First-principles data

amorphous HfO₂ with 6.7 OH/nm², reaction O-[C6H12BO2]* + HfCl4 → O-HfCl3* + [C6H12BO2]Cl at a full inhibitor layer of pinacolborane (bound by HBpin + H* → BC6H12O2* + H2; 3.3 per nm²), slab cell with a surface area of 1.19 nm² | ωB97M-V//r²SCAN+rVV10 (remark: not checked against measurements; a surface atom is drawn up, over an unknown barrier; includes a rearrangement of the surface; one patch of a glass that a learned potential made; other bonds change too) | ΔE_rxn (separated reactants → adsorbed products): 0.04 eV | energy of the separated products relative to the separated reactants: 0.15 eV